Calculated properties

We ran r²SCAN on K2YNb5O15 (Cmmm) and found that its electrons per atom (filled shells, O 2p) is 4.9 and its band centre from the valence band top (filled shells, O 2p) is -2.56 eV.
When hexagonal Au3 Ca1 Pd2 (#191) is calculated with r²SCAN, the unscreened plasma energy of free electrons is 5.22 eV, the least unscreened plasma energy over polarisations is 5.03 eV, the plasmonic quality −ε1/ε2 at 633 nm is 0.38, the sunlight absorbed by an opaque piece is 40 %, the daylight through a 10 nm film is 32 % and the width of hyperbolic range is 0.00 eV.
When Ba3PtAl10O20 (C2/m) is calculated with r²SCAN, the gap slope with pressure is 13.8 meV/GPa, the calculated gap slope with log volume is -1.82 eV, the calculated least direct gap slope with log volume is -2.00 eV and the hydrostatic bulk modulus is 131 GPa.
We ran r²SCAN on tetragonal In7 Pd2 Sc1 (#139) and found that its plasma frequency is 5.06 eV, its rms Fermi velocity is 8.33 ×10⁵ m/s, its resistivity times mean free path is 17.5 ×10⁻¹⁶ Ω m², its lowest plasma frequency is 3.99 eV, its highest plasma frequency is 5.52 eV and its resistivity times mean free path along best axis is 14.9 ×10⁻¹⁶ Ω m².